First-principles data

a free-standing (101) film of 8 cation layers cut from polar orthorhombic (Pca21) ZrO2, polar axis c, with 1 H2O taken up on each face per 37 Å² cell / r²SCAN+rVV10 (remark: not checked against measurements; it may have no barrier to the lower form; only metastable) / effective coordination number in cation layer 7, counted from the positively polarized surface: 6.3 / effective coordination number in cation layer 8, counted from the positively polarized surface: 5.3
free-standing (-101) slab of monoclinic (P21/c) HfO2 with 16 cation layers, without adsorbed species / r²SCAN+rVV10 (remark: not checked against measurements) / effective CN in cation plane 7, numbered from the surface inward and averaged over both faces: 6.8 / effective CN in cation plane 8, numbered from the surface inward and averaged over both faces: 6.8
free-standing (110) slab of monoclinic (P21/c) Hf0.5Zr0.5O2 with 8 cation layers, layered Hf/Zr ordering, 3 adsorbed H2O per face, 38 Å² surface cell / r²SCAN+rVV10 (remark: not checked against measurements; sensitive to the arrangement of H) / effective coordination number (ECoN) of cation layer 7 from the higher-vacuum-level surface: 6.8 / effective coordination number (ECoN) of cation layer 8 from the higher-vacuum-level surface: 6.6